{"compound": "an O vacancy with added H near the interface of amorphous Al2O3 on amorphous In3GaZn2O8", "system": "5.2 Å into the amorphous Al2O3 from interface 1", "method": "HSE06", "remark": "one site in one model; a nearby site is lower; a lower state of another sort isn't counted; a lower structure may be missing; the passivant doesn't stay bonded at the defect; includes a wider rearrangement of the stack; not checked against measurements", "H binding energy relative to interstitial H 5.8 Å into a-Al2O3, positive if bound, EF at the VBM of a-In3GaZn2O8 [eV]": 1.00, "binding energy (positive if bound) relative to interstitial H 5.8 Å into the amorphous Al2O3, Fermi level at the CBM of amorphous In3GaZn2O8 [eV]": 1.00}